{"compound": "non-crystalline InGaZnO4 formed by cooling at 270 kelvin per picosecond", "system": "In atom (bonded to 6 O; 2.52 Å from the defect) at interstitial H (charge -1; as a hydroxyl; nearest metals Zn at 2.2 Å, Zn at 2.3 Å, In at 2.5 Å, In at 2.6 Å and In at 2.7 Å)", "method": "r²SCAN", "remark": "such values missed their lab check, which had only other elements; a learned potential made the glass; metals trap two of the electrons, and in HSE06 such forms are almost never as stable as charge +1; includes a lasting rearrangement of the glass; the sign means little, as η is near 1", "quadrupole coupling C_Q of ¹¹⁵In [MHz]": -101, "field-gradient asymmetry η": 0.90}
{"compound": "amorphous oxide of In and Zn in the atomic ratio 2:1", "system": "In atom (bonded to 5 O; 3.89 Å from the defect) at an O vacancy holding one H (charge +1; as H on metal; the missing O was bonded to 3 In and 1 Zn; nearest metals Zn at 1.8 Å, In at 2.1 Å, In at 2.3 Å, In at 2.6 Å and In at 3.4 Å)", "method": "HSE06 on r2SCAN geometries", "remark": "such values missed their lab check, which had only other elements; a learned potential made the glass", "quadrupole coupling C_Q of ¹¹⁵In [MHz]": -191}